Simulation summary

PBEsol predicts that polar orthorhombic (Pca21) HfO2 with Sr on 6.25% of the cation sites and compensating vacancies on 3.12% of the O sites ((111) thin film under 0% biaxial strain, one quasirandom Hf30Sr2O62 supercell) (remark: not checked against measurements) has a lattice constant a of 5.252 angstrom, a b of 5.023 angstrom and a lattice constant c of 5.094 angstrom.
r2SCAN gives a random wurtzite Al0.667Sc0.333N alloy a lattice constant a of 3.265 angstrom, a lattice constant c of 5.006 Å, a ⟨r_Al-N⟩, mean bond length of 1.911 angstrom and a ⟨r_N-Sc⟩, mean bond length of 2.081 angstrom.
PBEsol gives polar o-phase (Pca21) Hf0.5Zr0.5O2 containing uncompensated O vacancies at a site concentration of 3.12% ((111) thin film under -2% biaxial strain, one quasirandom Hf16Zr16O62 supercell) (remark: not checked against measurements) a lattice constant a of 5.192 angstrom, a b of 5.003 angstrom and a lattice constant c of 5.001 angstrom.
PBEsol gives nonpolar layered hexagonal AlN in which the layers are held flat and boron substitutes for 8.33% of all cations while occupying only alternate basal layers (fully relaxed Al44B4N48 supercell) (remark: not checked against measurements) a lattice constant a of 3.240 angstrom and a lattice constant c of 4.215 angstrom.